Simulation summary

Calculations on BaCuInS3 (Pmn21) with r²SCAN+rVV10 yield a ρ of 4.64 g cm⁻³ and a cohesion energy of 4.20 eV atom⁻¹.
With r²SCAN+rVV10, we obtain for Ni3Te (P63/mmc) a ρ of 9.90 g cm⁻³, an energy above the lowest-energy combination of other phases of 196 meV atom⁻¹, a cohesion energy of 4.22 eV atom⁻¹ and a Fermi-level density of states of 0.94 per eV per atom.
With r²SCAN+rVV10, we obtain for Cd2SnSiAs4 (I-4) a ρ of 5.41 g cm⁻³, an energy above the lowest-energy combination of other phases of 2 meV atom⁻¹ and a cohesion energy of 3.08 eV atom⁻¹.
Calculations on Cu6Cd5PdAl6S18 (Cm) with r²SCANh yield a ρ of 4.07 g cm⁻³.